Na4MgMoN4 (space group I222, No. 23) by r²SCAN -> formation energy -0.53 eV/atom
W7Se2S28 (space group P1, No. 1) by HSE06+D3 -> magnetic moment 0.00 μB per atom
Sr4La5In5Ta2O24 (space group P-1) by r²SCAN -> magnetic moment 0.00 μB per atom
ordered Ba0.5Ca0.5Pt2 (space group F-43m, No. 216), face: (1 0 0) by GGA-PBEsol -> weighted surface energy of the Wulff shape 1.21 J/m^2, particle flatness (Wulff model) 1, elongation of the Wulff polyhedron 1, Wulff crystal sphericity 0.98, E_form (5 nm NP) -0.624 eV/atom, relative area of the {100} form in the equilibrium morphology 16 %
KRuO4 (space group I4_1/a, No. 88) by r²SCAN -> rigidity modulus 12 GPa, E 31 GPa
Li3InSb2(112) (space group I-42d, No. 122) by r2SCAN+rVV10 (remark: may be polar) -> surface energy γ 0.52 J/m^2
GaGe2Te(0001) (space group P-3m1, No. 164) by r2SCAN+rVV10 -> surface energy γ 0.13 J/m^2
Os4ZnAl6Si (space group P2, No. 3) by r²SCAN -> rigidity modulus 122 GPa, E 308 GPa
NaLaMgTeO6 (space group Pc), (010) surface by r²SCAN -> surface energy γ 1.27 J/m^2
TiRh3Al2 (space group P4/nmm) by r²SCAN -> rigidity modulus 103 GPa, E 267 GPa
K4(HNO3)3(NO3)4 (space group P1) by derived from HSE06, and from the study of self-trapping (r2SCAN+rVV10, with the carrier's self-interaction removed), with any spin-orbit correction -> calculated bandgap with any SOC correction, minus the depth of the hole polaron level 2.66 eV
Mg2HfTi2CN4 (space group R3m, No. 160) by GGA-PBEsol -> calculated density 6.31 g/cm3, E_compound − E_competing phases 81 meV per atom, D(E_F) 0.07 per eV per atom